DD-RSH-CAM predicts that Fe on Si's site in diamond cubic Si in Fd-3m has a nearest-neighbour Fe–Si distance, charge state +1 of 2.45 Å and a displacement of Fe from the lattice site in charge state +1 of 0.04 Å.